First-principles data

Crystal; Symmetry; Case; Theory; Remark; Result
FeO4Ta; No. 14; (001) face, film thickness 7.6 Å; PBEsol; "not the ground state; doubtful"; vacuum work function 5.6 eV
cotunnite-type H2Sr; -; (001) face, film thickness 14.4 Å; optB88-vdW; -; E_vac − E_VBM 4.6 eV
Ga4Sr; No. 139; (100) face, film thickness 8.8 Å; PBE+D3(BJ); -; calculated bandgap energy 0.0 eV
Fe2P-type BaCl2; -; (10-10) face, film thickness 6.9 Å; HSE06@PBE; -; E_vac − E_VBM 8.5 eV